{"formula": "tetragonal strontium nickel molybdate", "xc": "PBE", "remark": "not the ground state", "magnetic moment [μB per atom]": 0.20}
{"formula": "Mn₃Co₃AsP₂", "sg": "P-6", "xc": "WC", "magnetic moment [μB per atom]": 1.02}
{"formula": "CoAg", "sg": "Cmmm", "xc": "PBEsol", "magnetic moment [μB per atom]": 0.83}
{"formula": "GdInN2", "sg": "R-3m", "xc": "r2SCAN", "magnetic moment [μB per atom]": 1.75}
{"formula": "VMoS₂Se₂", "sg": "P-6m2", "xc": "PBE+D3(BJ)", "magnetic moment [μB per atom]": 0.14}
{"formula": "Cr₂Ti₄O₁₁", "sg": "C2/m", "xc": "r2SCAN", "magnetic moment [μB per atom]": 0.35}
{"formula": "copper iron diselenide", "sg": "R-3m", "case": "started as C2/m", "xc": "r2SCAN", "magnetic moment [μB per atom]": 0.79}
{"formula": "CoAl", "sg": "R-3m", "case": "+2% biaxial strain in the (0001) plane", "xc": "LAK", "magnetic moment [μB per atom]": 0.75}
{"formula": "TaFePtNi", "sg": "P4mm", "xc": "LAK", "magnetic moment [μB per atom]": 1.03}
{"formula": "manganese silicide", "sg": "P6₃/mmc", "case": "started as NiAs type", "xc": "LDA", "magnetic moment [μB per atom]": 0.00, "measured": "MnSi (B20, P213): saturation moment per atom 0.2 μB (spontaneous moment per Mn; helimagnetic in zero field)"}
{"formula": "MnFePt6", "sg": "P4/mmm", "case": "+1.5% uniaxial strain along [110], other dimensions held", "xc": "r2SCAN", "magnetic moment [μB per atom]": 1.18}
{"formula": "LaCrTeO6", "sg": "P-31c", "case": "+0.75% uniaxial strain along [11-20]", "xc": "r2SCAN", "magnetic moment [μB per atom]": 0.33}
{"formula": "CrTiHfN₃", "sg": "P3m1", "xc": "PBEsol", "magnetic moment [μB per atom]": 0.33}
{"formula": "MgMnTe₂", "sg": "P-4m2", "xc": "PBE0", "magnetic moment [μB per atom]": 0.00}
{"formula": "Ag₂VOF₅", "sg": "P3₁", "xc": "r2SCAN", "magnetic moment [μB per atom]": 0.00}
{"formula": "VMn₂Co₆Pd₃", "sg": "R-3m", "xc": "PBE", "magnetic moment [μB per atom]": 1.02}
{"formula": "EuCo₂C₂", "sg": "I4/mcm", "xc": "PBE+U", "magnetic moment [μB per atom]": 1.41}
{"formula": "6H-perovskite LiBa₃Ru₂O₉", "xc": "r2SCAN", "remark": "not the ground state", "magnetic moment [μB per atom]": 0.33}
{"formula": "HfVS₄", "case": "two-dimensional (2D) nanosheet", "xc": "PBEsol", "magnetic moment [μB per atom]": 0.17}
{"formula": "szomolnokite (H₂FeSO₅)", "sg": "C2/c", "xc": "r2SCAN", "remark": "not the ground state", "magnetic moment [μB per atom]": 0.44}
{"formula": "VPtTe₄", "sg": "P2/m", "xc": "r2SCAN+rVV10", "magnetic moment [μB per atom]": 0.30}
{"formula": "MnHgO2", "sg": "P63/mmc", "xc": "r2SCAN", "magnetic moment [μB per atom]": 0.84}
{"formula": "VSSe", "sg": "P3m1", "case": "+1.6% biaxial strain in the (0001) plane, other dimensions held", "xc": "LDA", "magnetic moment [μB per atom]": 0.00}
{"formula": "CdMnCl₄", "case": "two-dimensional (2D) nanosheet, +2% uniaxial strain in its plane, at right angles to a shortest lattice vector", "xc": "HSE06", "magnetic moment [μB per atom]": 0.83}